Calculated properties

unsaturated bond on a Ga atom bonded to three N atoms, close to the interface of SiO2 on the polar faces of GaN, 0.7 Å into the GaN from interface 1, the Ga face, (0001), of GaN against SiO2, total charge 0, reaction: among the atoms of Ga• + H2S, a step that breaks Ga-O, Ga-O and S-H and forms Ga-H and Ga-S / RPBE (remark: one path at one site in one model; a more direct path may be much lower; the top is that of the reactants' approach, before the bond breaks; not checked against measurements) / forward barrier: 0.55 eV / reverse barrier: 1.58 eV
monoclinic ZrO2, zirconium-site hafnium neighboring oxygen-site carbon, charge -1, spin 1/2, on the O site with 4 Zr at a mean 2.21 Å, about C1 symmetry, nucleus: Zr with 6 O at 2.06 to 2.33 Å and 1 C at 2.19 Å, 2.19 Å from the atom with the most spin / DD-PBE0 on HSE06 geometries (remark: this charge is never the stable one; the isotropic part lacks core polarization) / axial ⁹¹Zr hyperfine coupling b (A∥ = a + 2b): -7.18 MHz
theta-Al2O3 in C2/m, Si on Al's site next to interstitial H, charge +1, spin 1/2, on the Al site with 4 O at a mean 1.77 Å, about C1 symmetry, nucleus: O with 1 Si at 1.66 Å and 2 Al at 1.81 to 1.91 Å, 2.47 Å from the atom with the most spin / DD-PBE0 on HSE06 geometries (remark: this charge is never the stable one) / isotropic ¹⁷O hyperfine coupling a: -40.7 MHz / axial ¹⁷O hyperfine coupling b (A∥ = a + 2b): -8.53 MHz / quadrupole coupling eQVzz/h of ¹⁷O: 4.69 MHz / net spin on the atom (in its Voronoi cell): 0.051 electrons
reconstructed clean C54-TiSi2(001) after adsorption of 5.1 O per nm², removal of one surface atom as TiO2(g), 1.57 nm² cell / rev-vdW-DF2//r²SCAN+rVV10 (remark: not checked against measurements; a rebuilt layer, which a real surface needn't reach; an upper bound) / removal energy (at the easiest site found, with any ligands taken from the surface): 6.84 eV
single Se atom on free-standing graphene with a divacancy whose 4 edge carbons are substituted by O / rev-vdW-DF2 on r²SCAN+rVV10 geometries (remark: r2SCAN+rVV10 missed the one such barrier measured; bonds of the sheet break open; partly strain, at r2SCAN+rVV10's lattice constant) / energy relative to the free atom (at the transition state for passing through): 0.58 eV
Al(N(CH3)2)Cl2 adsorbed on Al/Cu-terminated θ-CuAl2(101) / optB88-vdW//rev-vdW-DF2 (remark: the same calculation in rev-vdW-DF2 missed its lab check on binding energies) / harmonic free energy of adsorption at 10 Pa (200 °C): -0.82 eV / harmonic free energy of adsorption at 10 Pa (300 °C): -0.54 eV / harmonic free energy of adsorption at 10 Pa (400 °C): -0.27 eV
hexagonal GaN (P63mc) with B substituting for 2.78% of the Ga atoms (1.2×10²¹ cm⁻³), periodic array of neutral dopants, at the undoped r2SCAN lattice, no spin-orbit coupling / TASK on r²SCAN geometries (remark: the same calculation in HSE06 missed its lab check) / calculated change in the band gap on doping (between the host-like band edges): -0.065 eV
wurtzite AlN in P63mc, nitrogen-site oxygen neighboring aluminum-site magnesium, charge +1, spin 1/2, about Cs symmetry, nucleus: Mg with 3 N at 1.98 to 2.21 Å and 1 O at 2.02 Å, part of the defect, 2.21 Å from the atom with the most spin / DFT-HSE06 (remark: the sign means little, as η is near 1) / quadrupole coupling eQVzz/h of ²⁵Mg: -17.6 MHz / field-gradient asymmetry η: 0.98
[Co(C10H12N2O8)]⁻ in aqueous solution, octahedral, singlet, ligand bound by 2 amine N and 4 carboxyl O; ligand, in any protonation state: ethylenediaminetetraacetate / B3LYP-D4/C-PCM with no outer waters / highest harmonic wavenumber: 3158 cm-1
tetragonal (P42/nmc) Hf0.5Zr0.5O2 with La on 9.38% of the cation sites and P on 9.38% of the cation sites, stress-free, one quasi-random Hf13Zr13La3P3O64 cell / r²SCAN+rVV10 (remark: the tetragonal cell is distorted, and is tetragonal only on average) / mean Born effective charge of La: 4.28 e / mean Born effective charge of Hf: 5.23 e / mean Born effective charge of Zr: 5.32 e / mean Born effective charge of P: 4.09 e / mean Born effective charge of O: -2.54 e
gas-phase dissociative electron attachment e⁻ + S(NHMe)(NEtMe) → S(NEtMe) + NHMe⁻ / CCSD(T)//ωB97X-D3(BJ) (remark: not checked against measurements) / thermochemical threshold energy at 0 K: 1.83 eV
amorphous SiO2 with 4.1 Si-CH3 groups/nm², surface Si atom (bonded to 3 O, and to O of the adsorbate; 1.5 Å below the adsorbate-free surface's top heavy atom) beside reacted NO (turned into CH3NO (with CH3 from the slab, on Si)), coverage 0.69 per nm² / HSE06 ΔSCF on r²SCAN+rVV10 geometries (remark: its lab check passed, but had no case like this; one small patch, and a learned potential made the glass; other products may be lower) / core-level Si 2p3/2 binding energy (from the vacuum level of the adsorbate-free surface, calibrated to one measured line): 108.16 eV / core-level Si 2p3/2 binding-energy shift (relative to the substrate's own line): 0.06 eV